compound; case; functional; remark; mean length of the stretching bonds [Å]; Cartesian force constant between the bond's two atoms (along the bond) [eV/Å²]; share of the named motion in the band [%]
hydroxylated (101) face of α-cristobalite SiO2 with 4.9 OH nm⁻² present as single silanols; "band of the Si-O stretch of OH bonded to Hf and Si (mixed with the Si-O stretch of OH bonded to Ga and Si; one mode per cell) at the reacting site after the step Ga-O-H* + HfCl4 → Ga-O-HfCl3* + HCl (earlier: GaMe3 binds at O-H and loses Me as CH4, then H2O replaces the grafted group's Me with OH, releasing CH4 (twice)), in-plane cell area of 1.6 nm²"; r2SCAN+rVV10; the product may have lower forms; 1.670; 19.3; 62